Y3Pd2 in R-3 by phonons alone in PBEsol, at 300 K => electronic mean free path ℓ at T = 300 K 1.4 nm